DFT results

## NH$_{3}$* on Cl-precovered Ru(0001), 6.9 Cl nm⁻², 1.02 nm² cell
rev-vdW-DF2 results
shortest N-Ru distance (adsorbate N, surface Ru): 2.15 Å
nitrogen–hydrogen bond length in the adsorbate: 1.03 Å